First-principles data

cesium gold bromide (Cs3AuBr2) (I4/mmm, No. 139) / PBEsol / E_form: -1.31 eV atom⁻¹
magnesium mercury selenide (MgHg4Se5) (R3m, No. 160) / rev-vdW-DF2 / E_form: -0.35 eV atom⁻¹
Ga7P4As3 (R3m, No. 160) / LDA (remark: doubtful: it includes the strain energy of another functional's geometry) / E_form: -0.36 eV atom⁻¹
yttrium silver germanide (YAgGe) (P63mc, No. 186) / r2SCAN / E_form: -0.69 eV atom⁻¹
strontium lead selenide (Sr2PbSe3) (P-3m1, No. 164) / PBEsol / E_form: -1.54 eV atom⁻¹
Pt4Si3Ge5 (P-43m) / LDA / E_form: -0.38 eV atom⁻¹
iridium aluminum germanide (Ir2Al2Ge) (P-3m1, No. 164) / MACE-MPA-0 (machine-learned potential) / E_form: -0.59 eV atom⁻¹
molybdenum titanium silicide (Mo2TiSi3) (Amm2, No. 38) / r2SCAN+SOC / E_form: -0.37 eV atom⁻¹